r2SCAN with HSE06 band edges run on alumotantite (aluminium tantalate), Cl replacing O, Wyckoff position 8d at (0.23, 0.19, 0.08) (remark: further charges may be stable) finished: number of unpaired electrons in the +1 charge state = 0.00, number of unpaired electrons in the 0 charge state = 1
DFT-HSE06 run on CaHfTi2O7 (P-1), H interstitial finished: (+/0) thermodynamic transition level above the valence band edge = 3.86 eV, (+/0) thermodynamic transition level below the conduction band edge = 0.77 eV, (0/−) thermodynamic transition level above the valence band edge = 4.12 eV, (0/−) thermodynamic transition level below the conduction band edge = 0.51 eV
r2SCAN with HSE06 band edges run on dmitryivanovite (monocalcium aluminate), Li replacing Ca, lattice site 4e (0.47, 0.24, 0.15), growth environment where the defect forms most readily finished: defect formation energy at the valence band maximum (q = +1) = 2.88 eV, defect formation energy at the valence band maximum (q = 0) = 2.87 eV, defect formation energy at the valence band maximum (q = -1) = 4.14 eV
r2SCAN+rVV10 with HSE06 band edges run on RbAgSe4 (P2_12_12_1), H interstitial finished: (+/0) thermodynamic transition level above the valence band edge = 0.75 eV, (+/0) thermodynamic transition level below the conduction band edge = 1.20 eV, (0/−) thermodynamic transition level above the valence band edge = 0.78 eV, (0/−) thermodynamic transition level below the conduction band edge = 1.16 eV
r2SCAN+rVV10 run on ordered Hf0.5Zr0.5S3 (001) surface (Pm), 2 S termination above Zr, from the bulk band edges finished: E_vac − E_CBM = 4.70 eV
DFT-r2SCAN run on ZrCu4Ag (F-43m), Ag–Cu antisite pair, charge: 0 finished: swap energy ΔE_swap for two nearby atoms = 0.89 eV
DFT-r2SCAN run on orthorhombic ruthenium diboride, neutral B vacancy, boron-rich environment finished: defect formation energy = 0.90 eV
r2SCAN+rVV10 with HSE06 band edges run on Sc2Te3 (Fddd), O on Te's site, site 16e at 0.38 0.12 0.12, in the growth that favours it most finished: defect formation energy at the valence band maximum (q = 0) = 1.28 eV
DFT-HSE06 run on diamond cubic Si (Fd-3m), In on Si's site next to Se on Si's site (remark: at or just beyond a band edge in HSE06) finished: (0/−) thermodynamic transition level above the valence band edge = 1.23 eV, (0/−) thermodynamic transition level below the conduction band edge = -0.09 eV
r2SCAN+rVV10 run on AsTe (Fm-3m), neutral Te vacancy, tellurium-rich environment finished: defect formation energy = -0.09 eV
r2SCAN+rVV10 run on Mg2Cd2Te3Se (100) surface (C2), Mg (out of MgCd) termination above TeSe, MgCd and 2 Te, from the bulk band edges finished: VBM depth below vacuum = 6.90 eV
r2SCAN+U run on CoP2O6 (cobalt metaphosphate) (C2/c), (100) slab, O (out of PO) termination above half a layer of Co, O, P (out of PO) and O finished: occupied surface-state energy relative to the VBM = 0.17 eV, onset of empty surface states below the bulk CB edge = 0.35 eV, scalar surface stress ½ Tr f (positive if tensile) = 0.6 N/m